Simulation summary

* sodium lithium oxide Na3LiO2 in Pn-3m: PET-OMAD-S (machine-learned potential) (remark: doubtful: the cell and its end members may not have kept one structure) alloy formation enthalpy from the Fm-3m parent compounds Li2O and Na2O 95.53 meV per atom